compound; space group; system; theory; M_tot(with vacancy) − M_tot(pristine) [μ_B]
BaIrSb2; Cmcm; neutral Ba vacancy; DFT-r2SCAN; 0.00
Cd2Al2Te5; C2; neutral Cd vacancy; r2SCAN+rVV10; 1.98
As4BeSi2Zn; P-42c; neutral missing Zn atom; DFT-r2SCAN; 0.81
N3RbZr2; P-3m1; neutral missing N atom; DFT-r2SCAN; 0.00
NbPdTe5; Pnma; neutral missing Nb atom; r2SCAN+rVV10; 0.00
ordered Mg0.5Cd0.5Te; P-4m2; neutral missing Cd atom; DFT-r2SCAN; 0.00
Ni2P31Si17Zn14; P2; neutral missing Zn atom; DFT-r2SCAN; 0.13
As3HfO16Sc3Si; P-4m2; neutral missing O atom; DFT-r2SCAN; 0.00
Li17N17Zr9; P3m1; neutral missing N atom; DFT-r2SCAN; 1
Ca3BeCdAs2S2; R-3m; neutral S vacancy; r2SCAN+rVV10; 0.00
CoGeO3; C2/c; neutral missing O atom; r2SCAN+U; 0.00
Cd7I12; P2/m; neutral missing Cd atom; r2SCAN+rVV10; 0.00